First-principles data

G0W0 from r²SCAN (with r²SCAN's spin-orbit coupling added) gives Zn2Si2SbAs3 (C2) (gap: G0W0, wavelength: 589, thickness: 500) a bandgap calculated with spin–orbit coupling (SOC) of 1.41 eV and a calculated offset of the smallest direct gap above the band gap in the presence of spin-orbit interaction of 0.00 eV.
r²SCANh predicts that In32O47S (C2, monoclinic) has a bandgap calculated with spin–orbit coupling (SOC) of 2.18 eV, a crystal density of 7.24 g/cm^3 and a formation energy ΔEcp relative to the most competing phases of 39 meV atom⁻¹.
r²SCANh gives SrZn15Si16As16P16 (C2) a bandgap calculated with spin–orbit coupling (SOC) of 1.87 eV, a crystal density of 4.08 g/cm^3 and a formation energy ΔEcp relative to the most competing phases of 44 meV atom⁻¹.
r²SCANh gives Ag24P7NSe32 (Cm, monoclinic) a bandgap calculated with spin–orbit coupling (SOC) of 0.96 eV, a crystal density of 5.75 g/cm^3 and a formation energy ΔEcp relative to the most competing phases of 58 meV atom⁻¹.
r²SCANh predicts that PbMg15Ge8Si8N32 (P1) has a bandgap calculated with spin–orbit coupling (SOC) of 2.23 eV, a crystal density of 4.21 g/cm^3 and a formation energy ΔEcp relative to the most competing phases of 104 meV atom⁻¹.
HSE06 gives Al8SbAs7 (F-43m) a bandgap calculated with spin–orbit coupling (SOC) of 1.51 eV, a crystal density of 3.78 g/cm^3 and a formation energy ΔEcp relative to the most competing phases of 19 meV atom⁻¹.
HSEsol predicts that the magnesium zinc tin telluride Mg24Zn7SnTe32 (P-43m, cubic) has a bandgap calculated with spin–orbit coupling (SOC) of 1.52 eV, a crystal density of 4.22 g/cm^3 and a formation energy ΔEcp relative to the most competing phases of 29 meV atom⁻¹.
HSEsol predicts that Mg8Hg16Cd7GeS32 (I-42m, tetragonal) has a bandgap calculated with spin–orbit coupling (SOC) of 0.96 eV, a crystal density of 5.66 g/cm^3 and a formation energy ΔEcp relative to the most competing phases of 40 meV atom⁻¹.
HSEsol gives ordered Mg0.9375Zn0.0625SnAsP (C2, monoclinic) a bandgap calculated with spin–orbit coupling (SOC) of 1.63 eV, a crystal density of 4.09 g/cm^3 and a formation energy ΔEcp relative to the most competing phases of 12 meV atom⁻¹.
r²SCANh gives the bismuth magnesium aluminum nitride BiMg24Al15N32 (P1, triclinic) a bandgap calculated with spin–orbit coupling (SOC) of 2.34 eV, a crystal density of 3.45 g/cm^3 and a formation energy ΔEcp relative to the most competing phases of 155 meV atom⁻¹.
r²SCANh gives the magnesium hafnium tin phosphide Mg16HfSn15P32 (I-4, tetragonal) a bandgap calculated with spin–orbit coupling (SOC) of 2.23 eV, a crystal density of 3.48 g/cm^3 and a formation energy ΔEcp relative to the most competing phases of 21 meV atom⁻¹.
HSE06 gives PbPt7(SO4)8 (P-1) a bandgap calculated with spin–orbit coupling (SOC) of 2.99 eV, a crystal density of 5.20 g/cm^3 and a formation energy ΔEcp relative to the most competing phases of 37 meV atom⁻¹.
r²SCANh predicts that Mg15GeSe8S8 (Fmm2, orthorhombic) has a bandgap calculated with spin–orbit coupling (SOC) of 2.51 eV, a crystal density of 2.80 g/cm^3 and a formation energy ΔEcp relative to the most competing phases of 65 meV atom⁻¹.
HSE06 predicts that GaAl7C32N16H32Br24 (C2) has a bandgap calculated with spin–orbit coupling (SOC) of 3.61 eV.
r²SCANh gives PbZn11W12O48 (C2) a bandgap calculated with spin–orbit coupling (SOC) of 2.91 eV, a crystal density of 8.04 g/cm^3 and a formation energy ΔEcp relative to the most competing phases of 23 meV atom⁻¹.
r²SCANh predicts that ordered BeGe0.5Si0.5Sb0.0625P1.9375 (P1, triclinic) has a bandgap calculated with spin–orbit coupling (SOC) of 1.44 eV, a crystal density of 3.06 g/cm^3 and a formation energy ΔEcp relative to the most competing phases of 12 meV atom⁻¹.